When RP-phase Sr₃Ti₂O₇ ((001) film at -2% biaxial strain, space group Ccce) is calculated with r²SCAN+rVV10 (remark: not checked against measurements), the share of O in the valence band edge is 0.97 and the share of Ti in the conduction band edge is 0.95.
We ran r²SCAN+rVV10 on a (100) superlattice of rutile TiO2 and GeO2 (1 and 1 cation planes in turn, stress-free, space group Cmmm) (remark: not checked against measurements) and found that its share of O in the valence band edge is 0.99, its share of Ti in the conduction band edge is 0.72, its share of Ge in the conduction band edge is 0.17 and its share of O in the conduction band edge is 0.11.
We ran r²SCAN+rVV10 on rutile TiO2 with 1 Zn for Ti and 2 Sb for Ti in 8 formula units (lowest arrangement found, stress-free, space group Imm2) (remark: not checked against measurements) and found that its share of O in the valence band edge is 0.99, its share of Ti in the conduction band edge is 0.82, its share of O in the conduction band edge is 0.11 and its share of Sb in the conduction band edge is 0.05.
We ran r²SCAN+rVV10 on a periodic stack of TiO₂ and SnO₂ (110) layers sharing one rutile lattice ((m, n) = (2, 1) cation layers, stress σ = 0, space group P2/m) (remark: not checked against measurements; the rutile cell can't hold a distortion that may lower it) and found that its share of O in the valence band edge is 0.99, its share of Ti in the conduction band edge is 0.93 and its share of O in the conduction band edge is 0.06.
When Sc-doped anatase TiO₂ with 2 Sc substituting for Ti and 1 oxygen vacancy per 24 formula units (lowest-energy ordering found, stress-free Pmm2 structure) is calculated with r²SCAN+rVV10 (remark: not checked against measurements), the share of O in the valence band edge is 0.96 and the share of Ti in the conduction band edge is 0.97.
When RP-phase Sr₅Ti₄O₁₃ ((001) film at +1% biaxial strain, space group Cmc21) is calculated with r²SCAN+rVV10 (remark: not checked against measurements; its symmetry isn't settled), the share of O in the valence band edge is 0.99 and the share of Ti in the conduction band edge is 0.94.
When rutile TiO2 with 2 Al for Ti and 1 O vacancy in 16 formula units (lowest arrangement found, (110) film at +1% biaxial strain, space group Cm) is calculated with r²SCAN+rVV10 (remark: not checked against measurements; the rutile cell can't hold a distortion that may lower it; for one orientation of the dopants), the share of O in the valence band edge is 0.98, the share of Ti in the conduction band edge is 0.95 and the share of O in the conduction band edge is 0.05.
We ran r²SCAN+rVV10 on a (001) superlattice of perovskite SrTiO3 and SrHfO3 (1 and 1 cation planes in turn, stress-free, space group Pc) (remark: not checked against measurements; its symmetry isn't settled) and found that its share of O in the valence band edge is 0.97, its share of Ti in the conduction band edge is 0.88 and its share of O in the conduction band edge is 0.09.
When perovskite SrTiO₃ with 1 Bi and 1 Li both substituting for Sr per 4 formula units (lowest-energy ordering sampled, stress-free Pm structure) is calculated with r²SCAN+rVV10 (remark: not checked against measurements), the share of O in the valence band edge is 0.91, the share of Bi in the valence band edge is 0.06 and the share of Ti in the conduction band edge is 0.94.
When anatase TiO₂:Gd,Ta (1 Gd and 1 Ta at Ti sites, 8-formula-unit cell) (most stable configuration found, fully relaxed cell, P1 symmetry) is calculated with r²SCAN+rVV10 (remark: not checked against measurements; 4f levels left out), the share of O in the valence band edge is 0.97, the share of Ti in the conduction band edge is 0.91 and the share of Ta in the conduction band edge is 0.06.
When RP-phase Sr₄Ti₃O₁₀ ((001) film at -1% biaxial strain, space group Cmce) is calculated with r²SCAN+rVV10 (remark: not checked against measurements), the share of O in the valence band edge is 0.97 and the share of Ti in the conduction band edge is 0.95.
When anatase-phase TiO₂ ((101) layer biaxially strained by -1%, C2/m space group) is calculated with r²SCAN+rVV10 (remark: not checked against measurements), the share of O in the valence band edge is 0.97 and the share of Ti in the conduction band edge is 0.98.
We ran r²SCAN+rVV10 on Y/F co-doped CaTiO₃ perovskite (1 Y replacing Ti and 1 F replacing O per 8 f.u.) (most stable configuration found, fully relaxed cell, P1 symmetry) (remark: not checked against measurements) and found that its share of O in the valence band edge is 0.90, its share of Y in the valence band edge is 0.05, its share of Ti in the conduction band edge is 0.92 and its share of O in the conduction band edge is 0.05.
When KNbO₃ (perovskite) ((001) layer biaxially strained by -3%, P4mm space group) is calculated with r²SCAN+rVV10 (remark: not checked against measurements), the share of O in the valence band edge is 1 and the share of Nb in the conduction band edge is 0.95.
We ran r²SCAN+rVV10 on (Y, Ta) co-doped rutile TiO₂ with 1 Y and 1 Ta on Ti sites in 8 formula units (lowest-energy configuration found, relaxed to zero stress, space group Cm) (remark: not checked against measurements) and found that its share of O in the valence band edge is 0.98 and its share of Ti in the conduction band edge is 0.92.
We ran r²SCAN+rVV10 on rs-MgO (16-f.u. supercell, 2 Mg replaced with Be) (coherent (111) epilayer on NbN, single SQS cell with P1 symmetry) (remark: not checked against measurements) and found that its share of O in the valence band edge is 0.98, its share of O in the conduction band edge is 0.50, its share of Mg in the conduction band edge is 0.43 and its share of Be in the conduction band edge is 0.07.